DFT results

When K2Np2VS6 [C2/m] is calculated with r2SCAN+rVV10, the minimum V–S interatomic distance is 2.55 Å, the minimum Np–S interatomic distance is 2.70 Å and the minimum K–S interatomic distance is 3.15 Å.
When BeCr2S4 [Fd-3m] is calculated with HSE06 hybrid DFT, the computed minimum direct energy gap is 2.30 eV.